compound  space group  theory  volume [Å³ per atom]
Rh₂CuH₂  No. 139  DFT (r2SCAN)  8.8
RaSrZr₂O₆  No. 123  r2SCAN+rVV10  14.7